amorphous In-Ga-Zn oxide (In:Ga:Zn = 3:1:1), O atom (bonded to 3 In at 2.11 to 2.13 Å), defect-free, quenched sample 8 | r2SCAN with semicore states (remark: such values missed their lab check; a learned potential made the glass) | ¹⁷O QCC (C_Q) 4.88 MHz
amorphous oxide of In and Ga in the atomic ratio 2:1, O atom (bonded to 2 In and 2 Ga; to 1 In and 2 Ga without the defect; 2.36 Å from the defect) at an O vacancy holding one H (charge -1; as H on metal; the missing O was bonded to 3 In and 1 Ga; nearest metals In at 1.9 Å, Ga at 2.1 Å, In at 2.1 Å, In at 2.6 Å and In at 3.3 Å) | LAK on r2SCAN geometries (remark: such values missed their lab check; a learned potential made the glass; the structure isn't a minimum in HSE06; it may ionize in a larger cell; metals trap two of the electrons, and in HSE06 such forms are almost never as stable as charge +1) | ¹⁷O QCC (C_Q) 2.01 MHz
amorphous In-Ga oxide (In:Ga = 1:5), O atom (bonded to 2 In and 2 Ga; 3.15 Å from the defect) at interstitial H (charge -1; as a hydroxyl; nearest metals Ga at 2.6 Å, In at 2.7 Å, Ga at 2.8 Å, Ga at 2.9 Å and Ga at 3.2 Å) | HSE06 on r2SCAN geometries (remark: such values missed their lab check; a learned potential made the glass; metals trap two of the electrons, and in HSE06 such forms are almost never as stable as charge +1; includes a lasting rearrangement of the glass) | ¹⁷O QCC (C_Q) -1.42 MHz
amorphous phase of In-Ga-Zn-O with 2:1:3 cation stoichiometry, O atom (bonded to 2 In, 1 Ga and 1 Zn at 1.89 to 2.30 Å), non-defective cell, melt-quench realization 7 | r2SCAN with semicore states (remark: such values missed their lab check; a learned potential made the glass; the sign means little, as η is near 1) | ¹⁷O QCC (C_Q) 1.21 MHz
amorphous phase of In-Ga-Zn-O with 5:1:6 cation stoichiometry, O atom (bonded to 1 In and 2 Zn at 1.92 to 2.06 Å), non-defective cell, melt-quench realization 5 | LAK on r2SCAN geometries (remark: such values missed their lab check; a learned potential made the glass) | ¹⁷O QCC (C_Q) 4.45 MHz
amorphous oxide of Ga and Zn in the atomic ratio 5:1, O atom (bonded to 2 Ga and 1 Zn at 1.83 to 1.97 Å) (the higher in coupling of 2 such), non-defective cell, melt-quench realization 7 | LAK on r2SCAN geometries (remark: such values missed their lab check; a learned potential made the glass) | ¹⁷O QCC (C_Q) 5.09 MHz
non-crystalline Ga2O3, O atom (bonded to 3 Ga; 2.73 Å from the defect) at an O vacancy holding one H (charge -1; as H on metal; the missing O was bonded to 3 Ga; nearest metals Ga at 2.0 Å, Ga at 2.0 Å, Ga at 2.6 Å, Ga at 2.7 Å and Ga at 3.0 Å) | LAK on r2SCAN geometries (remark: such values missed their lab check; a learned potential made the glass; metals trap two of the electrons) | ¹⁷O QCC (C_Q) 5.09 MHz
amorphous phase of In-Ga-Zn-O with 3:2:1 cation stoichiometry, O atom (bonded to 2 In and 1 Ga at 1.83 to 2.22 Å), non-defective cell, melt-quench realization 6 | LAK on r2SCAN geometries (remark: such values missed their lab check; a learned potential made the glass) | ¹⁷O QCC (C_Q) 4.86 MHz
amorphous phase of In-Ga-Zn-O with 1:3:2 cation stoichiometry, O atom (bonded to 2 Ga and 2 Zn; to 1 Ga and 2 Zn without the defect; 3.21 Å from the defect) at an O vacancy (charge 0; the missing O was bonded to 2 Ga and 2 Zn; nearest metals Zn at 1.5 Å, Ga at 1.5 Å, Zn at 2.3 Å, Ga at 2.3 Å and Ga at 3.5 Å) | HSE06 on r2SCAN geometries (remark: such values missed their lab check; a learned potential made the glass) | ¹⁷O QCC (C_Q) -3.28 MHz
amorphous oxide of Ga and Zn in the atomic ratio 1:2, O atom (bonded to 1 Ga and 2 Zn at 1.85 to 1.94 Å), non-defective cell, melt-quench realization 5 | LAK on r2SCAN geometries (remark: such values missed their lab check; a learned potential made the glass) | ¹⁷O QCC (C_Q) 3.85 MHz
amorphous phase of In-Ga-Zn-O with 5:1:3 cation stoichiometry, O atom (bonded to 1 In, 1 Ga and 2 Zn; 2.79 Å from the defect) at an O vacancy (charge 0; the missing O was bonded to 2 In and 2 Zn; nearest metals Zn at 1.5 Å, In at 1.9 Å, In at 2.0 Å, Zn at 2.9 Å and Zn at 3.5 Å) | HSE06 on r2SCAN geometries (remark: such values missed their lab check; a learned potential made the glass; the structure isn't a minimum in HSE06) | ¹⁷O QCC (C_Q) 2.67 MHz
amorphous Ga-Zn oxide (Ga:Zn = 2:1), O atom (bonded to 1 Ga and 3 Zn at 1.84 to 2.27 Å), defect-free, quenched sample 8 | r2SCAN with semicore states (remark: such values missed their lab check; a learned potential made the glass) | ¹⁷O QCC (C_Q) 2.65 MHz
amorphous In-Ga-Zn oxide (In:Ga:Zn = 1:2:1), O atom (bonded to 2 Ga and 2 Zn; 3.50 Å from the defect) at an O vacancy (charge +2; the missing O was bonded to 2 Ga and 1 Zn; nearest metals Ga at 2.5 Å, Zn at 2.7 Å, Ga at 2.7 Å, Ga at 2.9 Å and Ga at 3.1 Å) | LAK on r2SCAN geometries (remark: such values missed their lab check; a learned potential made the glass) | ¹⁷O QCC (C_Q) -2.89 MHz
amorphous oxide of In and Zn in the atomic ratio 2:1, O atom (bonded to 2 In and 1 Zn; 3.36 Å from the defect) at interstitial H (charge +1; as a hydroxyl; nearest metals Zn at 2.3 Å, Zn at 2.4 Å, In at 2.7 Å, Zn at 2.9 Å and In at 2.9 Å) | DFT (r2SCAN) (remark: such values missed their lab check; a learned potential made the glass) | ¹⁷O QCC (C_Q) 5.20 MHz | electric field gradient asymmetry parameter 0.63
amorphous Ga-Zn oxide (Ga:Zn = 1:1), O atom (bonded to 2 Ga and 2 Zn; 2.88 Å from the defect) at interstitial H (charge -1; as a hydroxyl; nearest metals Zn at 2.5 Å, Zn at 2.6 Å, Zn at 3.0 Å, Ga at 3.0 Å and Zn at 3.2 Å) | LAK on r2SCAN geometries (remark: such values missed their lab check; a learned potential made the glass; metals trap two of the electrons) | ¹⁷O QCC (C_Q) -3.70 MHz
amorphous In-Ga-Zn oxide (In:Ga:Zn = 2:1:2), O atom (bonded to 3 In and 1 Zn; 3.40 Å from the defect) at an O vacancy with one H 2.1 Å away (charge -1; as H on metal; the missing O was bonded to 3 In and 1 Zn; the metals nearest to the vacant site are Zn at 1.7 Å, In at 1.7 Å, In at 2.1 Å, In at 2.6 Å and Zn at 3.6 Å) | HSE06 on r2SCAN geometries (remark: such values missed their lab check; a learned potential made the glass; it may ionize in a larger cell; metals trap two of the electrons, and in HSE06 such forms are almost never as stable as charge +1) | ¹⁷O QCC (C_Q) -3.33 MHz
amorphous phase of In-Ga-Zn-O with 10:1:1 cation stoichiometry, O atom (bonded to 3 In and 1 Ga at 1.99 to 2.48 Å), non-defective cell, melt-quench realization 6 | LAK on r2SCAN geometries (remark: such values missed their lab check; a learned potential made the glass; the sign means little, as η is near 1) | ¹⁷O QCC (C_Q) 2.89 MHz
amorphous In-Ga oxide (In:Ga = 3:1), O atom (bonded to 4 In; 4.00 Å from the defect) at an O vacancy (charge +2; the missing O was bonded to 3 In and 1 Ga; nearest metals In at 1.9 Å, In at 2.2 Å, Ga at 2.4 Å, In at 2.6 Å and In at 3.3 Å) | LAK on r2SCAN geometries (remark: such values missed their lab check; a learned potential made the glass; the sign means little, as η is near 1) | ¹⁷O QCC (C_Q) -2.25 MHz
amorphous In-Ga-Zn oxide (In:Ga:Zn = 1:3:6), O atom (bonded to 2 Ga and 1 Zn; 3.52 Å from the defect) at an O vacancy (charge 0; the missing O was bonded to 4 Zn; nearest metals Zn at 1.6 Å, Zn at 1.8 Å, Zn at 1.8 Å, Zn at 2.9 Å and Zn at 3.1 Å) | HSE06 on r2SCAN geometries (remark: such values missed their lab check; a learned potential made the glass) | ¹⁷O QCC (C_Q) 5.46 MHz
amorphous phase of In-Ga-Zn-O with 1:1:4 cation stoichiometry, O atom (bonded to 1 In and 3 Zn; 3.95 Å from the defect) at interstitial H (charge -1; as a hydroxyl; nearest metals Zn at 2.4 Å, Ga at 2.6 Å, Zn at 2.6 Å, Ga at 2.7 Å and Zn at 2.8 Å) | LAK on r2SCAN geometries (remark: such values missed their lab check; a learned potential made the glass; the structure isn't a minimum in HSE06; it may ionize in a larger cell; metals trap two of the electrons, and in HSE06 such forms are almost never as stable as charge +1; includes a lasting rearrangement of the glass) | ¹⁷O QCC (C_Q) -2.08 MHz
amorphous phase of In-Ga-Zn-O with 4:1:1 cation stoichiometry, O atom (bonded to 3 In and 1 Zn; 3.76 Å from the defect) at interstitial H (charge -1; as H on metal; nearest metals In at 1.8 Å, In at 3.1 Å, In at 3.4 Å, In at 3.5 Å and In at 3.5 Å) | HSE06 on r2SCAN geometries (remark: such values missed their lab check; a learned potential made the glass; usually not the lowest form at this charge) | ¹⁷O QCC (C_Q) -2.97 MHz
amorphous phase of In-Ga-Zn-O with 1:1:2 cation stoichiometry, O atom (bonded to 1 In, 1 Ga and 1 Zn; 3.62 Å from the defect) at two interstitial H from a split H2 (charge 0; as one H on metal and a hydroxyl; the metals nearest to either H are Zn at 1.6 Å, Zn at 2.5 Å, In at 2.6 Å, In at 2.6 Å and In at 2.8 Å) | DFT (r2SCAN) (remark: such values missed their lab check; a learned potential made the glass) | ¹⁷O QCC (C_Q) 5.65 MHz | electric field gradient asymmetry parameter 0.42
amorphous phase of In-Ga-Zn-O with 1:4:1 cation stoichiometry, O atom (bonded to 1 In, 2 Ga and 1 Zn; 2.39 Å from the defect) at an O vacancy holding two H (charge +2; as one H on metal and a hydroxyl; the missing O was bonded to 1 In, 1 Ga and 1 Zn; nearest metals Ga at 2.1 Å, Zn at 2.2 Å, In at 2.7 Å, Ga at 2.8 Å and Zn at 3.1 Å) | DFT (r2SCAN) (remark: such values missed their lab check; a learned potential made the glass) | ¹⁷O QCC (C_Q) 1.52 MHz | electric field gradient asymmetry parameter 0.68
amorphous phase of In-Ga-Zn-O with 2:3:1 cation stoichiometry, O atom (bonded to 2 In and 1 Ga; 3.05 Å from the defect) at an O vacancy (charge +2; the missing O was bonded to 3 In; nearest metals In at 2.2 Å, In at 2.4 Å, In at 2.7 Å, Ga at 2.8 Å and Zn at 3.3 Å) | LAK on r2SCAN geometries (remark: such values missed their lab check; a learned potential made the glass) | ¹⁷O QCC (C_Q) 5.97 MHz